{"formula": "BaAg3In4 intermetallic", "sg": "P4/mmm, No. 123", "xc": "r2SCAN meta-GGA", "near-Fermi-level density of states (DOS, window half-width ≈ 0.4 eV) [states/eV per atom]": 0.427}
{"formula": "antiperovskite Na3TeH", "case": "neutral point defect Cu_i, supercell of 40 atoms", "xc": "r2SCAN meta-GGA", "largest displacement of a host atom [Å]": 0.313}